Simulation summary

formula	symmetry	system	observed	method	remark	result
trigonal MgZn3O4	#156	+4.5% axial strain in the [0001] direction	-	DFT (PBEsol)	-	lowest zone-center optical phonon frequency (negative if imaginary) 73.12 cm^-1
trigonal Ga4Te3S	#156	-	-	PBE+D3(BJ)	-	lowest zone-center optical phonon frequency (negative if imaginary) 23.48 cm^-1
monoclinic Ga2SbBr	#8	-	-	PBE+D3(BJ)	-	lowest zone-center optical phonon frequency (negative if imaginary) 25.95 cm^-1
cubic FeCr2Te4	#227	-	-	MACE-MPA-0 (machine-learned potential)	-	lowest zone-center optical phonon frequency (negative if imaginary) 61.44 cm^-1
wurtzite cadmium selenide	-	+1.2% biaxial strain parallel to (0001)	-	DFT (r2SCAN)	-	lowest zone-center optical phonon frequency (negative if imaginary) 35.06 cm^-1
hcp yttrium	-	+2.4% biaxial strain parallel to (0001)	-	DFT (PBEsol)	-	lowest zone-center optical phonon frequency (negative if imaginary) 94.64 cm^-1
orthorhombic Pb3HfTi2O9	#65	-	-	SevenNet-0 (machine-learned potential)	-	lowest zone-center optical phonon frequency (negative if imaginary) -187.0 cm^-1
orthorhombic aluminum thiophosphate	#23	+2.4% biaxial strain parallel to (001)	-	DFT-LDA	doubtful: it relaxed to a cell whose proportions differ from the given one's by over 8%	lowest zone-center optical phonon frequency (negative if imaginary) 72.34 cm^-1
γ-molybdenum monocarbide	#187	applied [1-100]–[11-20] shear of +1.5%	-	PET-OMAD-S (machine-learned potential)	-	lowest zone-center optical phonon frequency (negative if imaginary) 578.7 cm^-1
orthorhombic magnesium orthostannate	#55	-	-	DFT (PBE)	-	lowest zone-center optical phonon frequency (negative if imaginary) 93.37 cm^-1; mean high-frequency relative permittivity 3.597; static refractive index n(0) averaged over directions 1.897
Pb3S2Se	P-3m1	+0.75% uniaxial strain along [0001]	-	SevenNet-0 (machine-learned potential)	-	lowest zone-center optical phonon frequency (negative if imaginary) 32.43 cm^-1
A15 Ta3Au	-	-	-	DFT (PBE)	-	lowest zone-center optical phonon frequency (negative if imaginary) 71.80 cm^-1
antiperovskite ZnCNi3	-	keeping the MgCNi3 lattice	-	MACE-MPA-0 (machine-learned potential)	-	lowest zone-center optical phonon frequency (negative if imaginary) 102.8 cm^-1
cubic Sc2La	#227	-	-	PET-OMAD-S (machine-learned potential)	-	lowest zone-center optical phonon frequency (negative if imaginary) -134.8 cm^-1
monoclinic Ga5AlN6	#8	-	-	PET-OMAD-S (machine-learned potential)	-	lowest zone-center optical phonon frequency (negative if imaginary) 134.9 cm^-1
tetragonal YSc2AlN4	#139	-	-	DFT (PBEsol)	-	lowest zone-center optical phonon frequency (negative if imaginary) -222.5 cm^-1
hexagonal close-packed lanthanum	-	-0.8% biaxial strain parallel to (0001)	-	revPBE+D3(BJ)	-	lowest zone-center optical phonon frequency (negative if imaginary) 19.91 cm^-1
rhombohedral Mo3Zr2N5	#166	-	-	MACE-MPA-0 (machine-learned potential)	-	lowest zone-center optical phonon frequency (negative if imaginary) 55.92 cm^-1
wurtzite AlN	P63mc	+2% uniaxial strain along [11-20]	unstrained AlN (P63mc): electronic permittivity = 4.6, refractive index = 2.043 (extrapolated to infinite wavelength)	DFT (PBEsol)	-	lowest zone-center optical phonon frequency (negative if imaginary) 235.2 cm^-1; mean high-frequency relative permittivity 4.585; static refractive index n(0) averaged over directions 2.141
ZrSnS4	-	sheet, +1.6% uniaxial strain in its plane, at right angles to a shortest lattice vector	-	DFT (PBEsol)	-	lowest zone-center optical phonon frequency (negative if imaginary) 27.52 cm^-1
orthorhombic CdZnSSe	#25	-	-	PBE+D3	-	lowest zone-center optical phonon frequency (negative if imaginary) 59.26 cm^-1
rhombohedral GaAlAsSb	#160	keeping the GaAlPSb lattice	-	DFT (PBE)	-	lowest zone-center optical phonon frequency (negative if imaginary) 49.79 cm^-1
BaLa3P3S	P-6m2	-	-	PET-OMat-S (machine-learned potential)	-	lowest zone-center optical phonon frequency (negative if imaginary) 34.76 cm^-1
trigonal Cd2SSe	#156	+2.25% biaxial strain parallel to (0001)	-	SevenNet-l3i5 (machine-learned potential)	-	lowest zone-center optical phonon frequency (negative if imaginary) 39.57 cm^-1